First-principles data

* γ-cuprous bromide in F-43m, cubic, compare: mixture: BEEF-vdW against the same mixture (remark: relaxed again to a volume 11% larger than its try's) formation energy from competing phases (BEEF-vdW) 42 meV/atom